Simulation summary

When an ordered monolayer of the thiol C6H5F9S (R-SH → RS* + ½ H2, R = 1H,1H,2H,2H-perfluorohexyl) on clean Ir(111) (2.62 molecules per square nanometre, with 1 in the computational cell) is calculated with rev-vdW-DF2 (remark: this kind of calculation missed its lab check; such tilts were far too large), the chain tilt θ_t away from the perpendicular to the surface is 52 °.
We ran rev-vdW-DF2 on an ordered monolayer of the amine C18H39N (R-NH2 → RNH2*, R = octadecyl) on bare tetragonal SrTiO3(001), SrO-ended (3.3 molecules per square nanometre, with 1 in the computational cell) (remark: this kind of calculation missed its lab check; such tilts were far too large) and found that its chain tilt θ_t away from the perpendicular to the surface is 55 °.